DFT results

## CaCuCN in P4/nmm
MACE-MPA-0 (machine-learned potential) results
B_0: 116 GPa

## Sc₆NiPd₂Zn₃ in Cmmm, #65
PBEsol results
B_0: 100 GPa

## ZnGa₂GeO₆ in P3̄m1, #164
rVV10 results
B_0: 86 GPa

## K₂AuBr₄ in P4/mmm, #123
optB88-vdW results
B_0: 15 GPa

## VAg₃Cu₂ in P4/mmm, #123
PBEsol results
remark: not the ground state; doubtful
B_0: 148 GPa

## ZrTaRu₂ in Fm3̄m, #225
HSE06 results
B_0: 237 GPa

## CaSr₂Sb₂ in P3̄m1, #164
PET-OMAD-S (machine-learned potential) results
B_0: 33 GPa

## Hf₃TaP in Pm3̄m, #221
MACE-MPA-0 (machine-learned potential) results
B_0: 144 GPa

## Ba₂LuAgO₄ in P4/mmm, #123
PBEsol results
B_0: 85 GPa

## La₂AsTe in R3̄m, #166
PBEsol results
B_0: 66 GPa

## HfTa2Mo3C6 in P4/mmm
PBEsol results
B_0: 332 GPa

## La2YNi2 in Cmmm
MACE-MPA-0 (machine-learned potential) results
B_0: 50 GPa